Simulation summary

The neutral P vacancy (site 2 of 5) in AlB5P5As (Pm) (24-atom supercell, referenced to the pure elements) was studied in LDA (remark: doubtful: it includes the strain energy of another functional's geometry), where its formation enthalpy equals 4.7 eV.